Computed values

With the study of doping limits (r²SCAN, against HSE06's band edges), we obtain for Sr2CaZnGaAsO4 (P4/nmm) a p-type doping limit relative to the valence band maximum of -0.81 eV and an n-type pinning energy below the CBM of 0.82 eV.
With the study of doping limits (r²SCAN, against HSE06's band edges), we obtain for In4SbAs3 (Pmn21) a p-type doping limit relative to the valence band maximum of -0.59 eV and an n-type pinning energy below the CBM of -1.16 eV.